Computed values

Calculations on HfMnZn2 (P21/m) with r²SCAN yield a ΔEf of -0.20 eV/atom.
Calculations on LiGa2SbSe2 (I-4m2) with r²SCAN+rVV10 yield a ΔEf of -0.70 eV/atom.
With r²SCAN+rVV10, we obtain for K7Mg3Os2Ta2O12F9 (P4/nmm) a ΔEf of -2.82 eV/atom.
With r²SCAN+rVV10, we obtain for YRuO6Cl (P1) a ΔEf of -1.54 eV/atom.
With r²SCAN, we obtain for CaCo3Cu5 (P6/mmm) a ΔEf of 0.11 eV/atom.
With r²SCAN, we obtain for SmPd2Al2 (P4/nmm) a ΔEf of -0.90 eV/atom.
With r²SCAN+rVV10, we obtain for RuSiO6 (P-1) a ΔEf of -1.56 eV/atom.
Calculations on Mn2O3 (Pbcn) with r²SCAN+U yield a ΔEf of -1.95 eV/atom. When Mn2O3 (phase not stated) is measured, the formation enthalpy is -971 kJ/mol, or -2.01 eV/atom (298 K).
With r²SCAN, we obtain for Mg2Ga2O3 (C2/m) a ΔEf of -2.15 eV/atom.
With r²SCAN+rVV10, we obtain for Fe3Zn3As4 (P-6m2) a ΔEf of -0.08 eV/atom.
Calculations on Fe7OsPt8 (I4/mmm) with r²SCAN yield a ΔEf of -0.25 eV/atom.
Calculations on TiCu3Au2 (P4/mmm) with r²SCAN yield a ΔEf of -0.17 eV/atom.
Calculations on Ru3B (P6322) with r²SCAN yield a ΔEf of 0.17 eV/atom.
Calculations on TcBO4 (I4_1/amd) with r²SCAN yield a ΔEf of -1.71 eV/atom.
With r²SCAN, we obtain for ScNiAl2 (Cmcm) a ΔEf of -0.69 eV/atom.
Calculations on Pt6InTe10 (P6_3/mmc) (without spin polarization) with r²SCAN+rVV10 yield a ΔEf of -0.44 eV/atom.
Calculations on Al(AsF6)F2 (P-1) with r²SCAN yield a ΔEf of -2.88 eV/atom.
Calculations on Ga8Si (P2/c) with r²SCAN yield a ΔEf of 0.03 eV/atom.
Calculations on LiLuZnWO6 (P2_1) with r²SCANh yield a ΔEf of -2.63 eV/atom.
With HSE, we obtain for SrB4O7 (Pmn2_1) a ΔEf of -2.73 eV/atom. In experiments on it, the formation enthalpy is -3332.6 kJ/mol, or -2.8783 eV/atom (orthorhombic, 298 K).
With r²SCAN+rVV10, we obtain for GeBPO5 (P-1) a ΔEf of -2.19 eV/atom.
Calculations on CuHfTaTe5 (P21/m) with r²SCAN+rVV10 yield a ΔEf of -0.47 eV/atom.
With HSE, we obtain for Li6MgV3O3H6F23 (R3) a ΔEf of -2.60 eV/atom.
Calculations on InTaO2 (Pmm2) with r²SCAN yield a ΔEf of -2.10 eV/atom.
Calculations on Ag3As2 (C2/m) with r²SCAN+rVV10 yield a ΔEf of 0.14 eV/atom.
With r²SCAN, we obtain for LiNbO3-type FeScO3 (R3c) a ΔEf of -2.74 eV/atom.
With r²SCAN+rVV10, we obtain for Th2N2Te (I4/mmm) a ΔEf of -2.12 eV/atom.
With r²SCAN, we obtain for BaLa3As3S (P3m1) a ΔEf of -1.97 eV/atom.
With r²SCAN, we obtain for CaNb6Ga (P4/nmm) a ΔEf of -0.10 eV/atom.
Calculations on Mn4Rh2GaSi (P-4m2) with r²SCAN yield a ΔEf of -0.49 eV/atom.
With r²SCAN, we obtain for MgRu (P6_3/mmc) a ΔEf of 0.17 eV/atom.
Calculations on BaGa3SbO5 (P-1) with r²SCAN yield a ΔEf of -2.02 eV/atom.